First-principles data

GGA-PBEsol gives diamond cubic Sn (-3% biaxial strain in (001), no Poisson relaxation) a density of states within about 0.2 eV of the Fermi level of 0.046 states/eV per atom, an energy relative to the unstrained cell of 21.91 meV/atom and a mean in-plane stress, positive in tension of -3.171 GPa.
r²SCAN predicts that TiMo2 intermetallic (No. 164) has a density of states within about 0.2 eV of the Fermi level of 0.994 states/eV per atom, a mean Fermi velocity of 4.072 10⁵ m/s, a shear modulus (Hill average) of 70.20 GPa, a Young's modulus (Hill average) of 189.3 GPa, an elastic constant C11 of 305.6 GPa and an elastic constant C12 of 163.7 GPa.
PW91 predicts that BaAu2 (P6/mmm) has a density of states within about 0.2 eV of the Fermi level of 0.321 states/eV per atom, a mean Fermi velocity of 6.427 10⁵ m/s, a Drude plasma energy (mean over directions) of 4.237 eV, a Drude plasma energy (in the basal plane) of 4.658 eV, a Drude plasma energy (along c) of 3.237 eV and a resistivity times mean free path, ρλ (mean over directions) of 23.65 10⁻¹⁶ Ω m².
GGA-PBEsol predicts that RhRu intermetallic (No. 156) has a density of states within about 0.2 eV of the Fermi level of 1.042 states/eV per atom, a mean Fermi velocity of 4.748 10⁵ m/s, a Drude plasma energy (mean over directions) of 7.750 eV, a Drude plasma energy (in the basal plane) of 8.375 eV, a Drude plasma energy (along c) of 6.315 eV and a resistivity times mean free path, ρλ (mean over directions) of 4.985 10⁻¹⁶ Ω m².
GGA-PBEsol gives α-Hf (at 2 GPa) a density of states within about 0.2 eV of the Fermi level of 0.791 states/eV per atom, a mean Fermi velocity of 3.520 10⁵ m/s, a Drude plasma energy (mean over directions) of 4.277 eV, a Drude plasma energy (in the basal plane) of 4.182 eV, a Drude plasma energy (along c) of 4.462 eV and a resistivity times mean free path, ρλ (mean over directions) of 13.49 10⁻¹⁶ Ω m².
PW91 gives RuCuNb2 intermetallic (No. 123) a density of states within about 0.2 eV of the Fermi level of 0.843 states/eV per atom and a mean Fermi velocity of 3.185 10⁵ m/s.
r²SCAN gives titanium molybdenum germanide (TiMoGe) (No. 160) a density of states within about 0.2 eV of the Fermi level of 0.772 states/eV per atom, a mean Fermi velocity of 1.933 10⁵ m/s, a Drude plasma energy (mean over directions) of 2.185 eV, a Drude plasma energy (in the basal plane) of 2.299 eV, a Drude plasma energy (along c) of 1.936 eV and a resistivity times mean free path, ρλ (mean over directions) of 23.61 10⁻¹⁶ Ω m².
r²SCAN predicts that cubic ReO3 (at 20 GPa) has a density of states within about 0.2 eV of the Fermi level of 0.193 states/eV per atom and a mean Fermi velocity of 9.605 10⁵ m/s.
GGA-PBEsol predicts that cubic LuH2 has a density of states within about 0.2 eV of the Fermi level of 0.191 states/eV per atom, a mean Fermi velocity of 7.204 10⁵ m/s, a shear modulus (Hill average) of 65.25 GPa, a Young's modulus (Hill average) of 160.3 GPa, an elastic constant C11 of 160.2 GPa and an elastic constant C12 of 67.24 GPa.
BLYP gives A15 V3Co a density of states within about 0.2 eV of the Fermi level of 0.899 states/eV per atom.
GGA-PBEsol gives cadmium oxide (CdO) (No. 225) (+0.8% uniaxial deformation along [111]) a density of states within about 0.2 eV of the Fermi level of 0.044 states/eV per atom, an energy relative to the unstrained cell of 0.333 meV/atom and a uniaxial stress, positive in tension of 1.035 GPa.
GGA-PBEsol predicts that B2 LaHg has a density of states within about 0.2 eV of the Fermi level of 1.355 states/eV per atom, a mean Fermi velocity of 3.554 10⁵ m/s, a shear modulus (Hill average) of 16.90 GPa, a Young's modulus (Hill average) of 46.26 GPa, an elastic constant C11 of 69.11 GPa and an elastic constant C12 of 53.37 GPa.
r²SCAN predicts that WVN (R3m) has a density of states within about 0.2 eV of the Fermi level of 0.583 states/eV per atom, a mean Fermi velocity of 3.242 10⁵ m/s, a Drude plasma energy (mean over directions) of 3.955 eV, a Drude plasma energy (in the basal plane) of 3.904 eV, a Drude plasma energy (along c) of 4.054 eV and a resistivity times mean free path, ρλ (mean over directions) of 10.75 10⁻¹⁶ Ω m².
GGA-PBEsol predicts that Cu3Al intermetallic (No. 223) has a density of states within about 0.2 eV of the Fermi level of 0.265 states/eV per atom.
PW91 gives lanthanum ruthenium silicide (LaRu2Si2) (No. 139) a density of states within about 0.2 eV of the Fermi level of 0.444 states/eV per atom.
GGA-PBEsol gives MgPdBi (F-43m) a density of states within about 0.2 eV of the Fermi level of 0.379 states/eV per atom, a mean Fermi velocity of 8.535 10⁵ m/s, a shear modulus (Hill average) of 27.86 GPa, a Young's modulus (Hill average) of 74.89 GPa, an elastic constant C11 of 115.9 GPa and an elastic constant C12 of 62.28 GPa.